Calculated properties

compound, case, theory, remark, "core-level F 1s binding energy (from the vacuum level of the adsorbate-free surface, calibrated to one measured line) [eV]"
amorphous HfO₂ with a surface fluorine density of 6.7 nm⁻², "surface F atom (bonded to Hf; 1.8 Å below the adsorbate-free surface's top heavy atom) beside intact adsorbed ZnEt2, coverage 0.84 per nm²", HSE06 ΔSCF on r²SCAN+rVV10 geometries, "its lab check passed, but had no case like this; one small patch, and a learned potential made the glass; the surface is metastable, as it has a lower form; a bond of the surface opens", 690.20